Computed values

Q: What does PBEsol give for a thin (100)-oriented layer of barium thioaluminate (about 8 Å thick (on the ordered crystal's own axes), with O for the outermost S)?
A: The electron affinity (EA) is 2.47 eV.

Q: What does HSE06 give for tetragonal K3OBr(100) surface in P4/mbm, tetragonal (18.2 Å film)?
A: The electron affinity (EA) is 0.71 eV.

Q: What does vdW-DF3-opt2 give for rhombohedral ordered In0.75Ga0.25As0.25Sb0.75(11-20) surface in R3m, rhombohedral (11.2 Å film)?
A: The electron affinity (EA) is 4.38 eV.

Task: estimate the PBEsol result for monoclinic Pb4SnS2Se3(010) surface in Cm, monoclinic (6.4 Å film).
Answer: electron affinity (EA) 3.99 eV